We ran DFT-PBEsol on barium palladium phosphide (BaPdP) in P-6m2, no. 187 and found that its average DOS within approximately ±0.2 eV of the Fermi level is 0.580 states/eV per atom, its average Fermi velocity is 4.643 10⁵ m/s, its arithmetic mean of the Voigt and Reuss shear moduli is 30.90 GPa, its Young's modulus (Voigt–Reuss–Hill average) is 81.71 GPa, its single-crystal elastic constant C11 is 134.4 GPa and its single-crystal elastic constant C12 is 78.96 GPa.

When intermetallic NiIn2 in Fm-3m, no. 225 (-1% equibiaxial strain in (001)) is calculated with r²SCAN+rVV10, the average DOS within approximately ±0.2 eV of the Fermi level is 0.418 states/eV per atom, the average Fermi velocity is 10.24 10⁵ m/s, the strain energy is 2.130 meV per atom and the direction-averaged in-plane stress σ_ip (positive for tension) is -1.759 GPa.

We ran MS0 on C2 Nb4 P1 Zn1 in P-6m2, no. 187 and found that its average DOS within approximately ±0.2 eV of the Fermi level is 0.297 states/eV per atom.

We ran DFT-PBEsol on zirconium hafnium carbide (ZrHf3C4) in Cmmm, no. 65 and found that its average DOS within approximately ±0.2 eV of the Fermi level is 0.144 states/eV per atom.

We ran LDA (VWN) on intermetallic AuSn2In in I4/mmm, no. 139 (in the AuAg2In lattice) and found that its average DOS within approximately ±0.2 eV of the Fermi level is 0.365 states/eV per atom.

When Zr2Ti2AsSb in I4mm is calculated with DFT-PBEsol, the average DOS within approximately ±0.2 eV of the Fermi level is 0.590 states/eV per atom, the arithmetic mean of the Voigt and Reuss shear moduli is 63.70 GPa, the Young's modulus (Voigt–Reuss–Hill average) is 165.4 GPa, the single-crystal elastic constant C11 is 189.6 GPa, the single-crystal elastic constant C12 is 117.6 GPa and the single-crystal elastic constant C13 is 93.36 GPa.

We ran DFT (LDA) on intermetallic Al3W2V in P4/mmm, no. 123 (remark: doubtful) and found that its average DOS within approximately ±0.2 eV of the Fermi level is 0.927 states/eV per atom.

When gold arsenide (AuAs) in Cmcm, no. 63 (in the AuSb lattice) is calculated with DFT (LDA), the average DOS within approximately ±0.2 eV of the Fermi level is 0.441 states/eV per atom and the average Fermi velocity is 5.879 10⁵ m/s.

We ran rVV10 on Hf1 Se3 Te1 Zr1 in P3m1, no. 156 (+1% equibiaxial strain in (0001)) and found that its average DOS within approximately ±0.2 eV of the Fermi level is 0.184 states/eV per atom, its strain energy is 1.631 meV per atom and its direction-averaged in-plane stress σ_ip (positive for tension) is 1.033 GPa.

We ran DFT-HSE06 on TaW2Nb in C2/m and found that its average DOS within approximately ±0.2 eV of the Fermi level is 0.669 states/eV per atom and its average Fermi velocity is 6.742 10⁵ m/s.

When gold tin antimonide (AuSnSb) in P3m1, no. 156 (under 1.5 GPa) is calculated with DFT-r2SCAN, the average DOS within approximately ±0.2 eV of the Fermi level is 0.417 states/eV per atom and the average Fermi velocity is 11.72 10⁵ m/s.

When alpha-tin (-1% equibiaxial strain in (111)) is calculated with optB88-vdW, the average DOS within approximately ±0.2 eV of the Fermi level is 0.090 states/eV per atom, the strain energy is 1.685 meV per atom and the direction-averaged in-plane stress σ_ip (positive for tension) is -0.760 GPa.

When intermetallic Fe5Ni in P4/mmm, no. 123 (under uniaxial strain of +3% in the [001] direction, other dimensions fixed) is calculated with rev-vdW-DF2 (remark: not the ground state), the average DOS within approximately ±0.2 eV of the Fermi level is 0.876 states/eV per atom, the near-E_F spin polarization is -30.49 % and the largest single-site spin moment (m_max) is 2.472 μB.

When γ-TiCu in P4/nmm is calculated with r²SCAN-L, the average DOS within approximately ±0.2 eV of the Fermi level is 0.618 states/eV per atom and the average Fermi velocity is 3.742 10⁵ m/s.

When intermetallic TaAgNiCu in I-4m2, no. 119 (in the TaRhNiCu lattice) is calculated with DFT-PBEsol, the average DOS within approximately ±0.2 eV of the Fermi level is 1.014 states/eV per atom, the average Fermi velocity is 1.856 10⁵ m/s, the largest single-site spin moment (m_max) is 0.000 μB, the directionally averaged bare plasma frequency is 3.129 eV, the ab-plane unscreened plasma frequency is 3.245 eV and the ω_p ∥ c is 2.883 eV.

When intermetallic Zr4CdAg in P4/mmm, no. 123 is calculated with rMS-RPBEl, the average DOS within approximately ±0.2 eV of the Fermi level is 0.889 states/eV per atom.

When B2 IrAl in Pm-3m (+0.75% biaxial strain in the (110) plane) is calculated with DFT-HSE06, the average DOS within approximately ±0.2 eV of the Fermi level is 0.147 states/eV per atom, the strain energy is 2.275 meV per atom and the direction-averaged in-plane stress σ_ip (positive for tension) is 3.571 GPa.

When Ag2CdPbS2Se2 in Fmm2 is calculated with DFT-PBEsol, the average DOS within approximately ±0.2 eV of the Fermi level is 0.224 states/eV per atom.

When V3PtN in Pm-3m is calculated with DFT-r2SCAN, the average DOS within approximately ±0.2 eV of the Fermi level is 0.898 states/eV per atom.

When C1 Ge3 in R-3m, no. 166 is calculated with BEEF-vdW, the average DOS within approximately ±0.2 eV of the Fermi level is 0.109 states/eV per atom.

When SrPtZn in P63/mmc is calculated with HSE12 (remark: doubtful), the average DOS within approximately ±0.2 eV of the Fermi level is 0.323 states/eV per atom.

When ferric selenide in R-3c, no. 167 is calculated with DFT (LDA), the average DOS within approximately ±0.2 eV of the Fermi level is 0.732 states/eV per atom.

We ran DFT (LDA) on In2Se in P-3m1 (-0.5% biaxial strain in the (11-20) plane) and found that its average DOS within approximately ±0.2 eV of the Fermi level is 0.299 states/eV per atom, its average Fermi velocity is 8.982 10⁵ m/s, its strain energy is 0.306 meV per atom and its direction-averaged in-plane stress σ_ip (positive for tension) is -0.425 GPa.

When intermetallic MgTiAuZn in F-43m, no. 216 (in the MgZrAuZn lattice) is calculated with DFT-PBEsol, the average DOS within approximately ±0.2 eV of the Fermi level is 0.583 states/eV per atom and the average Fermi velocity is 3.692 10⁵ m/s.